Within r²SCAN+rVV10, monoclinic Y6ZnTe5 (C2/m) is found to have a volume per atom of 28.6 A^3/atom.